Simulation summary

amorphous In-Ga-Zn oxide (In:Ga:Zn = 5:1:6), O atom (bonded to 1 In, 1 Ga and 2 Zn; 3.15 Å from the defect) at interstitial H (charge -1; as a hydroxyl; nearest metals Zn at 2.4 Å, Zn at 2.5 Å, In at 2.5 Å, Zn at 2.5 Å and In at 2.9 Å)
functional: r²SCAN
remark: not checked against measurements; a learned potential made the glass; metals trap two of the electrons, and in HSE06 such forms are almost never as stable as charge +1; includes a lasting rearrangement of the glass; without the cell's charged background, about 0.2 eV higher per unit of positive charge; with the core hole its sign may differ
initial-state O 1s binding-energy shift (relative to its element's mean in the defect-free film): 0.12 eV
initial-state O 1s binding-energy shift (relative to the same atom without the defect): -0.06 eV

amorphous ZrSiO4, reaction Zr-O + H2O → Zr-OH + H-O of one molecule with one Zr-O bond, at one 2.07 Å bond picked for a low transition state, with the attacked Zr bonded to 5 O, and the leaving O to 3 Zr at angles of 99° and 155° to the bond
functional: transition-state theory on r²SCAN+rVV10
remark: not checked against measurements; a learned potential made the glass; other bonds change too; the attacked bond doesn't fully break; no tunnelling or back reaction
log10 of the prefactor in s⁻¹ (including the zero-point term, 25 °C): 15.0
log10 of the prefactor in s⁻¹ (including the zero-point term, 400 °C): 14.0
log10 of the prefactor in s⁻¹ (including the zero-point term, 900 °C): 13.7

amorphous In-Ga-Zn-O (In:Ga:Zn = 2:2:1), O atom (neighbours Zn at 1.91 Å (which has 4 O), Zn at 1.98 Å (3 O), In at 2.11 Å (6 O)), quenched structure 3, no defects
functional: r²SCAN ΔSCF
remark: not checked against measurements; a learned potential made the glass
core-level O 1s binding-energy shift (relative to its element's mean in the defect-free film): -0.69 eV

diamond cubic Si (Fd-3m), interstitial B, with the pure elements as reservoirs
functional: rev-vdW-DF2 with HSE06 band edges
remark: a lower state may be missing; the guest may have taken a host atom's site; not checked against measurements
formation energy with Fermi level in mid gap: 3.18 eV
most stable charge with Fermi level in mid gap: 1 e

Ga<sub>2</sub>O<sub>3</sub> in the amorphous phase, Ga atom (bonded to 5 O; 3.60 Å from the defect) at interstitial H (charge +1; as a hydroxyl; nearest metals Ga at 2.5 Å, Ga at 2.6 Å, Ga at 2.6 Å, Ga at 3.2 Å and Ga at 3.3 Å)
functional: LAK on r²SCAN geometries
remark: such values missed their lab check; a learned potential made the glass
quadrupole coupling C_Q of ⁷¹Ga: 20.6 MHz

hydroxylated α-Al2O3(0001), with 15.3 bridging OH per nm², surface O atom (bonded to H and 2 Al, and to Mo of the adsorbate; donating 2 H bonds to O; level with the adsorbate-free surface's top heavy atom; one of 2 alike) beside the adsorbed product of the step O-H* + MoOCl4 → O-MoOCl3* + HCl, coverage 0.73 per nm²
functional: r²SCAN on r²SCAN+rVV10 geometries
remark: the product may have lower forms
Bader charge of O (ground state): -1.47 e
Bader charge of O (with the core hole, counting its charge): -0.93 e

CH<sub>2</sub>C(C)C(CHC)CHCHCC* fragmentation step giving CCHCCHCHCC* + CH<sub>2</sub>CC* on an Ru(10-11) slab
functional: r²SCAN+rVV10//rev-vdW-DF2
remark: the same calculation in rev-vdW-DF2 missed its lab check
activation barrier from the adsorbed reactant: 0.68 eV

amorphous InGaO_x (In/Ga = 3/1), O atom (neighbours In at 2.17 Å (which has 4 O), In at 2.20 Å (6 O), In at 2.21 Å (5 O), In at 2.42 Å (5 O); 2.63 Å from the defect) at an O vacancy (charge 0; the missing O was bonded to 3 In; nearest metals In at 1.8 Å, In at 2.2 Å, In at 2.3 Å, In at 2.8 Å and Ga at 3.8 Å), 1 eV broadening applied, energy calibrant: measured ZnO peak
functional: LAK with a full core hole on r²SCAN geometries
remark: not checked against measurements; a learned potential made the glass
peak cross-section of the O K-edge absorption (1st of 5 peaks): 0.91 Mb
peak cross-section of the O K-edge absorption (2nd of 5 peaks): 0.69 Mb
peak cross-section of the O K-edge absorption (3rd of 5 peaks): 0.65 Mb
peak cross-section of the O K-edge absorption (4th of 5 peaks): 0.45 Mb
peak cross-section of the O K-edge absorption (5th of 5 peaks): 0.35 Mb

β-ZrF<sub>4</sub>(100) with one added ZrF<sub>4</sub> unit, reaction ZrCl* + F* + SiCl4(g) → ZrCl2* + SiFCl3(g) at the added Zr atom (originally bonded to 6 F), periodic surface cell, 1.54 nm² in area
functional: RPBE//r²SCAN+rVV10
remark: not checked against measurements
reaction energy of the ligand's uptake: -0.07 eV

first transition state in the aqueous cleavage of the Si-O bond of Si(C3H7)(OH)2-OSiH3 (a cluster model of a low-k film or a silane's monolayer) by HF with H3O⁺, 3 further explicit waters, etchant at 1 mol/L, its parts already together, associative path; at this point: Si-F forms and 3 H transfers
functional: ωB97M-V/SMD//B3LYP-D4
Si-O Wiberg bond order (bond to the leaving group): 0.76
intrinsic atomic orbital charge on the central Si: 1.81 e
intrinsic atomic orbital charge on the leaving O: -1.00 e
Si-F Wiberg bond order (forming bond): 0.17

amorphous InGaZnO4, O atom (bonded to 2 In and 2 Zn; 2.80 Å from the defect) at interstitial H (charge -1; as H on metal; nearest metals Zn at 1.6 Å, Zn at 1.8 Å, Ga at 2.6 Å, Zn at 2.7 Å and In at 3.2 Å)
functional: r²SCAN
remark: such values missed their lab check; a learned potential made the glass; usually not the lowest form at this charge
quadrupole coupling C_Q of ¹⁷O: 3.51 MHz
field-gradient asymmetry η: 0.19

clean Al(111) surface after uptake of 7.3 H atoms/nm², periodic surface cell, 0.83 nm² in area
functional: r²SCAN+rVV10
remark: a rebuilt layer, which a real surface needn't reach
mean Bader charge before the modification (surface Al bonded to 1 H of the added atoms): 0.01 e
mean Bader charge after the modification (surface Al bonded to 1 H of the added atoms): 0.43 e
mean length of the intact back bonds to Al before the modification (surface Al bonded to 1 H of the added atoms): 2.834 Å
mean length of the intact back bonds to Al after the modification (surface Al bonded to 1 H of the added atoms): 2.839 Å

bare Cu(111), ordered monolayer of the thiol C4H10S (R-SH → RS* + ½ H2, R = butyl), 3.64 molecules per nm², 1 per cell
functional: rev-vdW-DF2
remark: this kind of calculation missed its lab check; without the metal adatoms that real thiolates bind; such tilts were far too large
tilt of the tails from the surface normal: 57 degrees

H at an O vacancy site in amorphous Ga Zn oxide with Ga and Zn in the atomic ratio 1:2, q = +1, H–Ga = 1.68 Å, H–Zn = 1.71 Å, nearest O at 2.45 Å from H
functional: r²SCAN
remark: a learned potential made the glass; this method's wavenumbers just missed their lab check
highest harmonic wavenumber of H: 1689 cm-1
Bader charge of H: -0.46 e

hydroxylated α-cristobalite SiO<sub>2</sub>(101) (single silanols, 4.9 OH/nm²), C atom (in C2H8AlHfO3; bonded to 3 H and Al; one of 2 alike) of the adsorbed product of the step Hf-O-H* + AlMe3 → Hf-O-AlMe2* + CH4 (earlier: HfCl4 binds at O-H and loses Cl as HCl, then H2O replaces the grafted group's Cl with OH, releasing HCl (three times)), at a coverage of 0.61/nm²
functional: HSE06 ΔSCF on r²SCAN+rVV10 geometries
remark: not checked against measurements; the product may have lower forms
core-level C 1s binding-energy shift (relative to C bonded to 3 H and Al in gaseous AlMe3): -0.44 eV

CH<sub>3</sub>CCH_ads → CH<sub>3</sub>CC_ads + H_ads on aluminum-terminated RuAl(100)
functional: rev-vdW-DF2
remark: this method missed its lab check; the program warned about an electronic state
activation barrier from the adsorbed reactant: 0.91 eV

monoclinic HfO2 (P21/c), Zr on Hf's site next to a vacancy of O, charge 0, on the O site with 4 Hf at 2.14 to 2.25 Å, atom: O with 3 Hf at 2.16 to 2.21 Å and 1 Zr at 2.22 Å, 2.2 Å from the defect
functional: HSE06 ΔSCF on r²SCAN geometries
remark: such values missed their lab check
core-level O 1s binding-energy shift (relative to the same site in the perfect crystal): 0.03 eV
core-level O 1s binding-energy shift (relative to the mean over O's sites in the perfect crystal): 0.29 eV

clean NiAl(110), surface Al atom (bonded to 8 Ni and 6 Al, and to N of the adsorbate; 2.0 Å below the adsorbate-free surface's top heavy atom) beside adsorbed atomic N, at a coverage of 1.08/nm²
functional: PBEsol ΔSCF on r²SCAN+rVV10 geometries
remark: its lab check passed, but had no case like this; its calibration, in a metal, may not carry over; a bond of the surface opens
core-level Al 2p3/2 binding energy (from the Fermi level, calibrated to one measured line): 72.85 eV

clean molybdenum (110) surface, reaction MoCp2H2 → MoH(C5H5)2* + H* (MoCp2H2 = bis(cyclopentadienyl)dihydridomolybdenum) at a full inhibitor layer of bis(dimethylamino)dimethylsilane (bound by SiMe2(NMe2)2 → SiC6H17N2* + ½ H2; 2.0 per nm²), 1.54 nm² supercell, gas pressure 10 Pa
functional: transition-state theory on r²SCAN+rVV10
remark: not checked against measurements; from a constrained structure, not a true saddle; the inhibitors move aside, over an unknown barrier; the top may be a constrained point on the way into the layer; with estimated vibrations
log10 of the prefactor of the reaction from the adsorbed state in s⁻¹ (250 °C): 12.1
log10 of the rate constant of the reaction from the adsorbed state in s⁻¹ (250 °C): -2.2

gas-phase dissociative electron attachment e⁻ + HfH(NMe2)3 → Hf(NMe2)3⁻ + H
functional: PBE0-D3(BJ)//ωB97X-D3(BJ)
remark: not checked against measurements
thermochemical threshold energy at 0 K: 3.31 eV

non-polar orthorhombic (Pbcn) ZrO2 with Mo on 12.5% of the cation sites and compensating vacancies on 6.25% of the cation sites, stress-free, one quasi-random Zr26Mo4O64 cell
functional: HSE06 on r²SCAN+rVV10 geometries
remark: not checked against measurements
highest filled level relative to the polar Pca21 phase's (aligned at the anions): -0.03 eV
lowest empty level relative to the polar Pca21 phase's (aligned at the anions): -0.40 eV

RhH adsorbate on Si-terminated RhSi(011) with the MnP structure (lattice axes b < a < c)
functional: rev-vdW-DF2
remark: this method missed its lab check
formation energy (against Rh(s) and H2(g)): 0.23 eV

GeH<sub>4</sub> + Al(CH<sub>3</sub>)<sub>3</sub> → GeH<sub>3</sub>CH<sub>3</sub> + AlH(CH<sub>3</sub>)<sub>2</sub> (gas-phase ligand exchange)
functional: ωB97M-V//ωB97X-D3(BJ)
Eckart tunneling factor at the highest transition state (100 °C): 1.1
Eckart tunneling factor at the highest transition state (200 °C): 1.1
Eckart tunneling factor at the highest transition state (300 °C): 1
Eckart tunneling factor at the highest transition state (400 °C): 1

anatase TiO<sub>2</sub>(001) hydroxylated to 4.7 terminal OH groups/nm², N atom (in C8H25HfN4; bonded to H, 2 C and Hf) of reacted Hf(NMe2)4 (turned into C8H25HfN4 (with H from the slab, on O and Ti)), at a coverage of 0.78/nm²
functional: r²SCAN+rVV10
remark: the real surface's full reconstruction is left out; other products may be lower
bond length N-H: 1.02 Å
shortest bond length N-C: 1.47 Å
longest bond length N-C: 1.48 Å
bond length N-Hf: 2.50 Å
height above the adsorbate-free surface's top heavy atom: 1.9 Å